First-principles data

## S-doped GaP (F-43m, 7.7×10²⁰ cm⁻³, 3.12% of P sites substituted), periodic doping, neutral charge state, lattice vectors held at pristine r2SCAN values, -43m symmetry at the dopant
r2SCAN results
remark: not checked against measurements
interatomic distance from S averaged over its first nearest neighbors (1NN): 2.449 angstrom
S displacement from the substitutional site: 0.00 angstrom
mean NN distance dNN of the replaced atom (undoped host): 2.361 angstrom

## crystalline SiGe (F-43m) containing 6.25 S_Ge impurities per hundred Ge sites (1.5×10²¹ cm⁻³), ordered alloy host, periodically repeated neutral impurities of -43m point symmetry, r2SCAN lattice of the dopant-free host
r2SCAN results
remark: not checked against measurements
interatomic distance from S averaged over its first nearest neighbors (1NN): 2.473 angstrom
S displacement from the substitutional site: 0.00 angstrom
mean NN distance dNN of the replaced atom (undoped host): 2.402 angstrom